First-principles data

## CdK<sub>2</sub>SiSe<sub>4</sub> in I-42m, no. 121
DFT (r2SCAN) results
reciprocal of the direction-averaged inverse hole effective mass: 1.278 m_0

## hexalithium uranate in R-3m, no. 166, biaxially strained by +3% in the (0001) plane
TASK results
remark: doubtful
reciprocal of the direction-averaged inverse hole effective mass: 2.484 m_0